Computed values

1. CuFeS₂ (copper iron sulfide) (P4̄m2): DFT-r2SCAN (remark: doubtful) electronic density of states near the Fermi level (within about 0.2 eV) 0.875 states/eV per atom, average v_F 3.169 10⁵ m/s
2. Pd₈Ag (I4/mmm): DFT-r2SCAN a-axis lattice constant 8.338 Å, length of lattice vector c 3.940 Å, calculated density 11.63 g/cc, average nearest-neighbor distance ⟨d_NN⟩ 2.771 Å, d_min(Pd–first shell) 2.767 Å, distance from Pd to its farthest first-shell neighbor 2.791 Å
3. PdIn₄ (I4₁/a): PET-OMat-S (machine-learned potential) lowest optical-branch frequency at the BZ center (negative for an imaginary mode) 32.97 cm⁻¹
4. CaWO₄ (calcium tungstate) (I4₁/a), +3% biaxial strain parallel to (100): DD-PBE0 calculated minimum vertical band gap 6.397 eV